Crystal; System; Theory; Result
gaseous PhCN⁻; doublet, anion of: benzonitrile; ωB97X-D3(BJ); "lowest Hirshfeld spin population on one C atom that bears no H 0.06; highest Hirshfeld spin population on one C atom that bears no H 0.20; minimum Hirshfeld spin population on a single CH group 0.02; maximum Hirshfeld α − β electron population of any one CH group 0.29"
gaseous c-C5HF7⁻; doublet, anion of: 1,3,3,4,4,5,5-heptafluorocyclopentene; ωB97X-D3(BJ); "lowest Hirshfeld spin population on one C atom that bears no H 0.01; highest Hirshfeld spin population on one C atom that bears no H 0.43; least positive Hirshfeld spin population of any fluorine atom 0.00; highest Hirshfeld spin population among the fluorine atoms 0.07"
gaseous (CF3)2C=CH2⁻; doublet, anion of: hexafluoroisobutene; ωB97X-D3(BJ); "lowest Hirshfeld spin population on one C atom that bears no H 0.05; highest Hirshfeld spin population on one C atom that bears no H 0.21; least positive Hirshfeld spin population of any fluorine atom 0.00; highest Hirshfeld spin population among the fluorine atoms 0.02"